Computed values

a mean-field microkinetic model on r²SCAN+rVV10//rev-vdW-DF2 (worse than guessing on published processes) predicts that thermal ALD of Ni on Ni(111) from Ni(acac)2, then HCHO (doses: 10 Pa for 2 s then 100 Pa for 10 s, with 5 s purges, acac: acetylacetonate) (remark: this model missed its lab check; the model has no sink for the precursor's carbon, so any that stays limits growth; self-limited growth, with solid C favoured) has a net Ni growth per cycle (300 °C) of 0.17 atoms/nm² and a net Ni growth per cycle (400 °C) of 0.22 atoms/nm².